{"compound": "Sr2As", "space_group": "I4/mmm", "system": "germanium-on-arsenic substitution, substituted fraction x = 1/10", "method": "r2SCAN", "a-axis lattice constant [Å]": 4.830, "lattice constant c [Å]": 16.95, "avg. dopant–NN distance (9 neighbors) [Å]": 3.348, "ΔV/V (per-atom volumes) [%]": 0.020}
{"compound": "Ca3MnNiO6", "space_group": "R-3c", "system": "Zn substituting for Mn, 1 in 4", "method": "r2SCAN", "remark": "not the ground state", "a-axis lattice constant [Å]": 9.116, "lattice constant c [Å]": 10.49, "avg. dopant–NN distance (6 neighbors) [Å]": 2.003, "ΔV/V (per-atom volumes) [%]": 0.276}
{"compound": "ordered LuTa0.5Nb0.5O4", "space_group": "P2", "system": "zirconium-on-lutetium substitution (site 2 of 2), substituted fraction x = 1/4", "method": "r2SCAN", "a-axis lattice constant [Å]": 5.055, "b lattice parameter [Å]": 5.318, "lattice constant c [Å]": 5.214, "avg. dopant–NN distance (8 neighbors) [Å]": 2.227, "ΔV/V (per-atom volumes) [%]": -1.696}
{"compound": "WTa2TiN4", "space_group": "P3m1", "system": "antimony-on-tantalum substitution (site 2 of 2), 12.5% Sb-doped", "method": "r2SCAN", "a-axis lattice constant [Å]": 2.907, "lattice constant c [Å]": 11.47, "avg. dopant–NN distance (6 neighbors) [Å]": 2.365, "ΔV/V (per-atom volumes) [%]": 1.355}
{"compound": "Ir4MnV3", "space_group": "Cmmm", "system": "silver-on-iridium substitution (site 2 of 2), substituted fraction x = 1/16", "method": "r2SCAN", "remark": "doubtful", "a-axis lattice constant [Å]": 7.239, "b lattice parameter [Å]": 7.838, "lattice constant c [Å]": 3.903, "avg. dopant–NN distance (12 neighbors) [Å]": 2.745, "ΔV/V (per-atom volumes) [%]": 0.794}
{"compound": "AlTi3C", "space_group": "C2/m", "system": "cobalt-on-aluminum substitution, substituted fraction x = 1/7", "method": "r2SCAN", "a-axis lattice constant [Å]": 5.881, "b lattice parameter [Å]": 5.884, "lattice constant c [Å]": 4.160, "avg. dopant–NN distance (12 neighbors) [Å]": 2.901, "ΔV/V (per-atom volumes) [%]": -0.519}
{"compound": "Ti3Nb2Hf2C7", "space_group": "R-3m", "system": "zirconium-on-hafnium substitution, 16.7% Zr-doped", "method": "r2SCAN", "a-axis lattice constant [Å]": 3.165, "lattice constant c [Å]": 54.09, "avg. dopant–NN distance (6 neighbors) [Å]": 2.295, "ΔV/V (per-atom volumes) [%]": 0.237}
{"compound": "SnAl3Pt4Y2", "space_group": "C222", "system": "cobalt-on-platinum substitution (site 1 of 3), substituted fraction x = 1/12", "method": "PBEsol", "a-axis lattice constant [Å]": 5.866, "b lattice parameter [Å]": 5.866, "lattice constant c [Å]": 10.74, "avg. dopant–NN distance (4 neighbors) [Å]": 2.393, "ΔV/V (per-atom volumes) [%]": -0.908}
{"compound": "Ni2PdGe2Si", "space_group": "P4mm", "method": "r2SCAN", "a-axis lattice constant [Å]": 3.847, "lattice constant c [Å]": 5.644, "density ρ [g/cc]": 7.894, "avg. NN distance r_NN [Å]": 2.378, "mean bond length at the Pd site for 9-fold coordination [Å]": 2.650}
{"compound": "AgY2Mg", "system": "(110)-oriented film, around 10 Å in thickness", "method": "PBEsol", "a-axis lattice constant [Å]": 5.197, "b lattice parameter [Å]": 7.265, "avg. NN distance r_NN [Å]": 3.043, "thickness t measured between outermost atomic centres [Å]": 7.960}
{"compound": "PtHf2Ge2", "space_group": "C2/m", "method": "r2SCAN", "a-axis lattice constant [Å]": 10.01, "b lattice parameter [Å]": 4.037, "lattice constant c [Å]": 9.835, "β (conventional cell) [degrees]": 117.1}
{"compound": "delafossite InCuO2", "system": "yttrium-on-indium substitution, substituted fraction x = 1/7", "method": "PBEsol", "a-axis lattice constant [Å]": 3.339, "lattice constant c [Å]": 17.22, "avg. dopant–NN distance (6 neighbors) [Å]": 2.258, "ΔV/V (per-atom volumes) [%]": 1.601}
{"compound": "SnS2", "space_group": "Cmc21", "method": "r2SCAN+D3(BJ)", "a-axis lattice constant [Å]": 3.658, "b lattice parameter [Å]": 6.337, "lattice constant c [Å]": 11.90, "density ρ [g/cc]": 4.402, "avg. NN distance r_NN [Å]": 2.569, "mean bond length at the Sn site for 6-fold coordination [Å]": 2.569, "measured": "SnS2 (P-3m1): density = 4.5 g/cm³ (288 to 298 K)"}
{"compound": "ordered WSe0.5Te1.5", "space_group": "Cm", "method": "r2SCAN+rVV10", "a-axis lattice constant [Å]": 28.72, "b lattice parameter [Å]": 3.477, "lattice constant c [Å]": 6.018}
{"compound": "ordered Cd0.375Zn0.625S0.25Te0.75", "space_group": "Cm", "method": "r2SCAN", "a-axis lattice constant [Å]": 29.18, "b lattice parameter [Å]": 4.306, "lattice constant c [Å]": 7.518}
{"compound": "cubic perovskite SrFeO3", "space_group": "Pm-3m", "system": "V substituting for Fe, 1 in 7", "method": "r2SCAN", "a-axis lattice constant [Å]": 3.836, "avg. dopant–NN distance (6 neighbors) [Å]": 1.875, "ΔV/V (per-atom volumes) [%]": 0.715}
{"compound": "LiLa2FeO6", "space_group": "R-3", "system": "Be substituting for Fe, 1 in 4", "method": "r2SCAN", "remark": "not the ground state", "a-axis lattice constant [Å]": 5.457, "lattice constant c [Å]": 12.96, "avg. dopant–NN distance (6 neighbors) [Å]": 1.862, "ΔV/V (per-atom volumes) [%]": -0.270}
{"compound": "ZrY3O", "space_group": "R-3m", "system": "hafnium-on-zirconium substitution, substituted fraction x = 1/7", "method": "r2SCAN", "a-axis lattice constant [Å]": 6.848, "lattice constant c [Å]": 8.381, "avg. dopant–NN distance (12 neighbors) [Å]": 3.415, "ΔV/V (per-atom volumes) [%]": -0.143}
{"compound": "TiHf2TaSe8", "space_group": "P2/m", "method": "r2SCAN+D3(BJ)", "a-axis lattice constant [Å]": 6.303, "b lattice parameter [Å]": 3.638, "lattice constant c [Å]": 12.35, "density ρ [g/cc]": 7.142, "avg. NN distance r_NN [Å]": 2.618, "β (conventional cell) [degrees]": 90.07}
{"compound": "Pb2Pd", "space_group": "I4/mcm", "method": "r2SCAN", "a-axis lattice constant [Å]": 6.929, "lattice constant c [Å]": 5.906, "density ρ [g/cc]": 12.20, "avg. NN distance r_NN [Å]": 2.974, "shortest interatomic distance d_min [Å]": 2.953, "measured": "a = 6.849, c = 5.833 Å (CuAl2 type, X-ray diffraction)"}
{"compound": "CoRh3Ti4", "space_group": "P4/mmm", "system": "zirconium-on-titanium substitution (13-fold site), substituted fraction x = 1/16", "method": "r2SCAN", "a-axis lattice constant [Å]": 2.984, "lattice constant c [Å]": 13.09, "avg. dopant–NN distance (13 neighbors) [Å]": 2.826, "ΔV/V (per-atom volumes) [%]": 1.294}
{"compound": "PdRh2Nb", "space_group": "P4/mmm", "system": "zinc-on-palladium substitution, substituted fraction x = 1/8", "method": "r2SCAN", "a-axis lattice constant [Å]": 3.952, "lattice constant c [Å]": 3.767, "avg. dopant–NN distance (12 neighbors) [Å]": 2.744, "ΔV/V (per-atom volumes) [%]": -0.182}
{"compound": "MnAu3Cu4", "space_group": "Pmma", "system": "Zn substituting for Mn, 1 in 4", "method": "r2SCAN", "a-axis lattice constant [Å]": 8.855, "b lattice parameter [Å]": 5.597, "lattice constant c [Å]": 4.591, "avg. dopant–NN distance (12 neighbors) [Å]": 2.699, "ΔV/V (per-atom volumes) [%]": -0.283}
{"compound": "In5Al2NP6", "space_group": "P1", "system": "Ge substituting for P (site 3 of 6), 1 in 12", "method": "r2SCAN", "a-axis lattice constant [Å]": 3.969, "b lattice parameter [Å]": 8.987, "lattice constant c [Å]": 9.881, "avg. dopant–NN distance (4 neighbors) [Å]": 2.509, "ΔV/V (per-atom volumes) [%]": 1.159}
{"compound": "Sb4Te3", "space_group": "C2/m", "system": "manganese-on-antimony substitution (site 4 of 4), substituted fraction x = 1/24", "method": "rVV10", "a-axis lattice constant [Å]": 7.584, "b lattice parameter [Å]": 4.368, "lattice constant c [Å]": 28.32, "avg. dopant–NN distance (6 neighbors) [Å]": 2.932, "ΔV/V (per-atom volumes) [%]": -1.456}
{"compound": "Y2SrO4", "space_group": "Fd-3m", "system": "lutetium-on-yttrium substitution, substituted fraction x = 1/8", "method": "r2SCAN", "a-axis lattice constant [Å]": 9.758, "avg. dopant–NN distance (6 neighbors) [Å]": 2.252, "ΔV/V (per-atom volumes) [%]": -0.653}
{"compound": "Sn2Si7C", "space_group": "R3m", "system": "boron-on-carbon substitution, substituted fraction x = 1/4", "method": "r2SCAN", "a-axis lattice constant [Å]": 3.860, "lattice constant c [Å]": 48.07, "mean dopant–nearest-neighbour distance [Å]": 1.989, "ΔV/V (per-atom volumes) [%]": 0.304}
{"compound": "GaNiCoTi", "space_group": "F-43m", "system": "hafnium-on-titanium substitution, substituted fraction x = 1/8", "method": "r2SCAN", "a-axis lattice constant [Å]": 5.872, "avg. dopant–NN distance (8 neighbors) [Å]": 2.594, "ΔV/V (per-atom volumes) [%]": 1.398}
{"compound": "chalcopyrite AlCuS2", "space_group": "I-42d", "system": "titanium-on-copper substitution, substituted fraction x = 1/8", "method": "r2SCAN", "a-axis lattice constant [Å]": 5.337, "lattice constant c [Å]": 10.48, "avg. dopant–NN distance (4 neighbors) [Å]": 2.443, "ΔV/V (per-atom volumes) [%]": 1.656}
{"compound": "AgTi4C3", "space_group": "P63/mmc", "system": "gold-on-silver substitution, 25% Au-doped", "method": "r2SCAN", "a-axis lattice constant [Å]": 3.072, "lattice constant c [Å]": 23.80, "avg. dopant–NN distance (12 neighbors) [Å]": 2.971, "ΔV/V (per-atom volumes) [%]": -0.329}
{"compound": "Ti12O23Cl", "space_group": "Fmm2", "method": "PBEsol", "a-axis lattice constant [Å]": 11.34, "b lattice parameter [Å]": 12.60, "lattice constant c [Å]": 12.15}
{"compound": "AlRh2Nb", "system": "(110)-oriented film, around 8 Å in thickness", "method": "PBEsol", "a-axis lattice constant [Å]": 4.063, "b lattice parameter [Å]": 6.906, "avg. NN distance r_NN [Å]": 2.580, "thickness t measured between outermost atomic centres [Å]": 6.393}